* Rh growth on Rh(111) by thermal ALD with dicarbonyl(ethylcyclopentadienyl)rhodium followed by HI and then H2, doses: 10 Pa for 2 s then 100 Pa for 10 s then 100 Pa for 10 s, with 5 s purges: a mean-field microkinetic model on optB88-vdW//rev-vdW-DF2 (worse than guessing on published processes) (remark: this model missed its lab check; the model has no sink for the precursor's carbon, so any that stays limits growth; self-limited growth, with solid C favoured) net areal density of Rh atoms added per cycle at 200 °C 1.6 atoms/nm², net areal density of Rh atoms added per cycle at 300 °C 11 atoms/nm²